formula; functional; remark; result
a single Ag adatom on Pt(111) under 3% of biaxial tension; transition-state theory on PBEsol; "not checked against measurements; only a scale, as the barrier is under 3 kT"; rate per path of hopping in the easiest direction (400 °C) 1.2e+11 s⁻¹
a single In adatom on Fe(100); transition-state theory on r2SCAN+rVV10 with RPBE's prefactor; this method missed its lab check on barriers; "rate per path of hopping in the easiest direction (25 °C) 3400 s⁻¹; rate per path of hopping in the easiest direction (100 °C) 210000 s⁻¹; rate per path of hopping in the easiest direction (250 °C) 2.3e+07 s⁻¹; rate per path of hopping in the easiest direction (400 °C) 3.1e+08 s⁻¹"
a single Al adatom on Cu(110); transition-state theory on r2SCAN+rVV10; this method missed its lab check on barriers; "rate per path of hopping in the easiest direction (25 °C) 4.8e+08 s⁻¹; rate per path of hopping in the easiest direction (100 °C) 2.9e+09 s⁻¹; rate per path of hopping in the easiest direction (250 °C) 2.2e+10 s⁻¹; rate per path of hopping in the easiest direction (400 °C) 6.9e+10 s⁻¹"
individual Au atom on the (100) surface of Rh; transition-state theory on r2SCAN+rVV10; "this method missed its lab check on barriers; the program warned about an electronic state"; "rate per path of hopping in the easiest direction (25 °C) 78 s⁻¹; rate per path of hopping in the easiest direction (100 °C) 9500 s⁻¹; rate per path of hopping in the easiest direction (250 °C) 2.3e+06 s⁻¹; rate per path of hopping in the easiest direction (400 °C) 4.7e+07 s⁻¹"
individual S atom on the (0001) surface of Zr; transition-state theory on RPBE; "the same calculation in r2SCAN+rVV10 missed its lab check on barriers; the program warned about an electronic state; the slab's magnetism may be an artefact; the prefactor is assumed, and may be tenfold off; only a scale, as the barrier is under 3 kT"; rate per path of hopping in the easiest direction (400 °C) 7.5e+11 s⁻¹
isolated Pt adatom on a 1T-ZrS₂ monolayer; transition-state theory on PBEsol with r2SCAN+rVV10's prefactor; the same calculation in r2SCAN+rVV10 missed its lab check on barriers; "rate per path of hopping in the easiest direction (25 °C) 1.0 s⁻¹; rate per path of hopping in the easiest direction (100 °C) 310 s⁻¹; rate per path of hopping in the easiest direction (250 °C) 210000 s⁻¹; rate per path of hopping in the easiest direction (400 °C) 7.8e+06 s⁻¹"
individual Ge atom on an uncovered InAs(110) substrate; transition-state theory on rev-vdW-DF2 with r2SCAN+rVV10's prefactor; the same calculation in r2SCAN+rVV10 missed its lab check on barriers; "rate per path of hopping in the easiest direction (25 °C) 140000 s⁻¹; rate per path of hopping in the easiest direction (100 °C) 4.7e+06 s⁻¹; rate per path of hopping in the easiest direction (250 °C) 2.6e+08 s⁻¹; rate per path of hopping in the easiest direction (400 °C) 2.5e+09 s⁻¹"
Al/Mo(110) (single adatom, 1.5% biaxial compression); transition-state theory on RPBE with r2SCAN+rVV10's prefactor; not checked against measurements; "rate per path of hopping in the easiest direction (25 °C) 170000 s⁻¹; rate per path of hopping in the easiest direction (100 °C) 5.2e+06 s⁻¹; rate per path of hopping in the easiest direction (250 °C) 2.6e+08 s⁻¹; rate per path of hopping in the easiest direction (400 °C) 2.3e+09 s⁻¹"
single Ru adatom on C-covered Ir(111) (θ_C = 0.25 ML); transition-state theory on r2SCAN+rVV10; "not checked against measurements; the search for paths was incomplete; the added element's arrangement is assumed; the prefactor is assumed, and may be tenfold off"; "rate per path of hopping in the easiest direction (25 °C) 7.2e-12 s⁻¹; rate per path of hopping in the easiest direction (100 °C) 5.8e-07 s⁻¹; rate per path of hopping in the easiest direction (250 °C) 0.25 s⁻¹; rate per path of hopping in the easiest direction (400 °C) 350 s⁻¹"
individual S atom on the (100) surface of Al; transition-state theory on r2SCAN+rVV10; "this method missed its lab check on barriers; only a scale, as the barrier is under 3 kT"; rate per path of hopping in the easiest direction (400 °C) 2.2e+11 s⁻¹
single Cu adatom on the W_0.75Zn_0.25 top layer of W(110); transition-state theory on RPBE; "not checked against measurements; the added element's arrangement is assumed; the prefactor is assumed, and may be tenfold off"; "rate per path of hopping in the easiest direction (25 °C) 48000 s⁻¹; rate per path of hopping in the easiest direction (100 °C) 2.6e+06 s⁻¹; rate per path of hopping in the easiest direction (250 °C) 2.6e+08 s⁻¹; rate per path of hopping in the easiest direction (400 °C) 3.6e+09 s⁻¹"
single W atom adsorbed on the Ag(111) surface at a biaxial tensile strain of 1.5%; transition-state theory on PBEsol with r2SCAN+rVV10's prefactor; "not checked against measurements; only a scale, as the barrier is under 3 kT"; "rate per path of hopping in the easiest direction (25 °C) 3.4e+11 s⁻¹; rate per path of hopping in the easiest direction (100 °C) 4.2e+11 s⁻¹; rate per path of hopping in the easiest direction (250 °C) 5.5e+11 s⁻¹; rate per path of hopping in the easiest direction (400 °C) 6.4e+11 s⁻¹"
adsorbed Ga monomer on Si(100)-(2×1) with one Cl at each end of every surface dimer; transition-state theory on rev-vdW-DF2 with r2SCAN+rVV10's prefactor; the same calculation in r2SCAN+rVV10 missed its lab check on barriers; "rate per path of hopping in the easiest direction (25 °C) 2e+06 s⁻¹; rate per path of hopping in the easiest direction (100 °C) 2.7e+07 s⁻¹; rate per path of hopping in the easiest direction (250 °C) 5.4e+08 s⁻¹; rate per path of hopping in the easiest direction (400 °C) 2.8e+09 s⁻¹"
single Al atom adsorbed on the Au(111) surface at a biaxial tensile strain of 3%; transition-state theory on RPBE with r2SCAN+rVV10's prefactor; "not checked against measurements; the search for paths was incomplete; the adatom is metastable, as it's lower once it enters or rearranges the surface; a saddle lies slightly off the traced path"; "rate per path of hopping in the easiest direction (25 °C) 2.3e+10 s⁻¹; rate per path of hopping in the easiest direction (100 °C) 7e+10 s⁻¹; rate per path of hopping in the easiest direction (250 °C) 2.5e+11 s⁻¹"
single Ir adatom on a WSe₂ monolayer; transition-state theory on HSE06//r2SCAN+rVV10 with r2SCAN+rVV10's prefactor; the same calculation in r2SCAN+rVV10 missed its lab check on barriers; "rate per path of hopping in the easiest direction (25 °C) 0.0020 s⁻¹; rate per path of hopping in the easiest direction (100 °C) 3.0 s⁻¹; rate per path of hopping in the easiest direction (250 °C) 13000 s⁻¹; rate per path of hopping in the easiest direction (400 °C) 1.4e+06 s⁻¹"